{"compound": "V₃CrO₈", "space_group": "Cmmm", "system": "biaxially strained by +0.5% in the (001) plane", "method": "PBEsol", "first-shell Cr bond distance (max.) [Å]": 1.925, "out-of-plane strain normal to (001) [%]": -0.401}
{"compound": "Mo₅Cr₂", "space_group": "Fmmm", "system": "biaxially strained by +1% in the (001) plane", "method": "PBEsol", "first-shell Cr bond distance (max.) [Å]": 3.103, "out-of-plane strain normal to (001) [%]": -0.970}
{"compound": "ordered Na₀.₅Li₀.₅CrF₄", "space_group": "Immm", "system": "biaxially strained by +2.4% in the (100) plane", "method": "PBEsol", "first-shell Cr bond distance (max.) [Å]": 1.954, "out-of-plane strain normal to (100) [%]": -0.759}
{"compound": "MoCrO₆", "space_group": "Amm2", "system": "biaxially strained by +3.6% in the (001) plane", "method": "PBEsol", "first-shell Cr bond distance (max.) [Å]": 1.802, "out-of-plane strain normal to (001) [%]": -3.635}